Simulation summary

compound  symmetry  functional  result
La2Mg2Sb2N  I4/mmm  r²SCAN  bulk modulus K 63 GPa
Na6AlF12  R-3  HSE06  calculated smallest valence-to-conduction band separation at the same k-point 2.96 eV
Pd5Cu2Au  Immm  r²SCAN  plasma frequency 4.37 eV; v_F,rms 3.40 ×10⁵ m/s; ρ_0 × λ 10.2 ×10⁻¹⁶ Ω m²; ω_p,min 3.48 eV; plasma frequency along the direction where it is highest 5.65 eV; resistivity × MFP along the best axis 6.53 ×10⁻¹⁶ Ω m²
LaNi2Pt  R-3m  r²SCAN  net spin moment 0.11 μB per atom
beta-MoNi4  -  r²SCAN  absorptive part of the interband relative permittivity at 3 eV 22; absorptive part of the interband relative permittivity at 5 eV 6.6
Y8PtS3  P6_3mc  r2SCAN+rVV10  distance between the nearest yttrium and sulfur atoms 2.73 Å; distance between the nearest yttrium and platinum atoms 2.74 Å
Li2CaCeTe4  P2/m  r2SCAN+rVV10 shifted to the HSE06 gap  refractive index along c* at a wavelength of 589 nm 3.71; refractive index along the b axis at 589 nm 3.88; refractive index n_a at 589 nm 4.03
CaAg2InCl8  P2/m  HSE06  calculated E_gap 0.69 eV
Mg30NiNbO32  P4/mmm  r2SCAN+U  average QTAIM charge of Mg 1.74 e; average QTAIM charge of Ni 1.25 e; average QTAIM charge of Nb 1.39 e; average QTAIM charge of O -1.72 e
TiSe5  Cmcm  r2SCAN+rVV10  electric field gradient V_zz at Ti -2.27 ×10²¹ V/m²; asymmetry parameter of the electric field gradient at Ti 0.35; magnitude of the Ti quadrupole coupling constant 13.6 MHz; highest NQR transition frequency for Ti 2.87 MHz
Ti2NiRu  P4/mmm  r²SCAN  unscreened plasma energy of the conduction electrons 3.55 eV; lowest principal unscreened plasma frequency 3.15 eV; ħω of the lowest plasmon 14.35 eV; fraction of incident sunlight absorbed by an opaque specimen 45 %; daylight transmittance of a 10 nm film 20 %; hyperbolic bandwidth 0.00 eV
Pb2VO2F5  P-1  r2SCAN + SOC  E_g (r2SCAN+SOC) 2.77 eV